- Sn2PtS3Se3 in Cm, monoclinic, (001) biaxial strain, ε∥ = +2%, ε⊥ = 0: r2SCAN+rVV10 average nearest-neighbor distance 2.541 Å, minimum first-shell coordination distance d_min of Sn 2.596 Å, distance from Sn to its farthest first-shell neighbor 2.711 Å
- CuIn3Sb2Te2 in P-4m2, -2% uniaxial strain along [100]: HISS volume 32.0 Å^3/atom
- LiY2AuO2Te2 in P-4m2, tetragonal, uniaxial strain ∥ [100]: +2.4%, transverse dimensions constant: PBEsol lowest optical phonon frequency at Γ (imaginary shown as negative) 33.57 cm^-1
- SrPtGa2Si in I4mm: r2SCAN density ρ 7.556 g/cm3, average nearest-neighbor distance 2.611 Å, unit-cell parameter a 4.324 Å, c 10.58 Å, average Ga-site bond length (8 nearest neighbors) 2.833 Å
- ReMo2S4SeTe in Cm, monoclinic: TASK electronic density of states near the Fermi level (within about 0.4 eV) 0.549 states/eV per atom
- MgZnSSe in P63mc, at 2 GPa: HSE06 calculated bandgap energy 3.25 eV
- CdO in Fm-3m: v2-sregTM electronic density of states near the Fermi level (within about 0.2 eV) 0.217 states/eV per atom, average vF 2.093 10⁵ m/s
- ScNbGa in P4/nmm, tetragonal: OFR2 electronic density of states near the Fermi level (within about 0.2 eV) 0.498 states/eV per atom
- FeSi2 in Fm-3m, -1% biaxial strain in the (111) plane: HSEsol lowest optical phonon frequency at Γ (imaginary shown as negative) 303.2 cm^-1
- NaTlS in P3m1: r2SCAN density ρ 5.247 g/cm3, average nearest-neighbor distance 2.771 Å, unit-cell parameter a 4.090 Å, c 5.669 Å, average Na-site bond length (3 nearest neighbors) 2.733 Å
- Sr5OSe4 in I4/mmm, at 1 GPa: HSE06 calculated lowest direct bandgap 2.754 eV
- ZrVC2 in P63/mmc: PBEsol volume 10.6 Å^3/atom
- LaYO3 in P6_3/mmc, hexagonal: HSE06 density ρ 5.518 g/cm3, average nearest-neighbor distance 2.258 Å, unit-cell parameter a 3.842 Å, c 12.99 Å, average Y-site bond length (5 nearest neighbors) 2.213 Å
- CaGaAlSe4 in Cmcm, orthorhombic: HSE06 (remark: doubtful) harmonic mean of the directional hole effective masses 1.160 m_0
- Rb2CuBr3Cl in Amm2, orthorhombic: LDA+SOC (remark: not the ground state) calculated bandgap energy 0.00 eV
- Cs2GaCl5 in I4mm, tetragonal: PBEsol E_f -1.67 eV per atom
- BaRhSiO6 in P312: PBEsol+SOC electronic density of states near the Fermi level (within about 0.2 eV) 0.636 states/eV per atom, largest local magnetic moment (spin contribution) 0.551 Bohr magnetons, magnitude of the largest atomic orbital magnetic moment 0.005 Bohr magnetons
- CaRuRhP2 in I-4m2, tetragonal: SevenNet-l3i5 (machine-learned potential) lowest optical phonon frequency at Γ (imaginary shown as negative) 136.4 cm^-1
- InAlS3 in R3m, rhombohedral, +2.25% (0001) biaxial strain: PET-OMat-S+D3(BJ) (machine-learned potential) volume 22.0 Å^3/atom
- Cd4ZnSTe4 in R3m, rhombohedral, -1% (11-20) biaxial strain: LDA strain energy 1.545 meV/atom, ⟨σ∥⟩ (tension positive) -0.809 GPa
- InGaSeS in Pm: PBEsol volume 28.2 Å^3/atom
- CaMgTl2Br6 in R-3: PBEsol volume 31.1 Å^3/atom
- MgSnZn2Te4 in C2/m, monoclinic, in the unit cell of CdSnZn2Te4: HSE06 electronic density of states near the Fermi level (within about 0.2 eV) 0.090 states/eV per atom
- Ta2VCo2Mo in C2/m: r2SCAN (remark: without LO-TO splitting) top zone-centre optical mode 342 cm^-1
- KAuO2 in C2/m, monoclinic: PBEsol lowest optical phonon frequency at Γ (imaginary shown as negative) 91.91 cm^-1, ⟨ε∞⟩ 4.205, static refractive index n(0) averaged over directions 2.051
- Lu2Y2GaN5 in R-3m, rhombohedral: OFR2 volume 12.9 Å^3/atom
- CuSnP2 in I-42d, tetragonal: r2SCAN volume 21.1 Å^3/atom
- CuAl5 in P2/m, monoclinic: WC volume 15.3 Å^3/atom
- GaCl2I in P-1, triclinic: rVV10 volume 31.3 Å^3/atom
- WTi in P4_2/mmc, tetragonal: r2SCAN volume 16.3 Å^3/atom
- MgZnHg2S4 in I-42m, tetragonal, in the unit cell of MgCdHg2S4: PET-OMAD-S (machine-learned potential) lowest optical phonon frequency at Γ (imaginary shown as negative) 34.50 cm^-1
- AgCuAl2O4 in P-6m2, hexagonal: PBEsol ε(0) 10.1